Computed values

crystal  symmetry  case  functional  volume [Å^3/atom]
ZrNbCN  P4/mmm  superlattice, 1/1 stacking  PET-OMat-S (machine-learned potential)  12
NiRuSi4  P4/nmm  2 + 2 superlattice  DFT (PBE)  14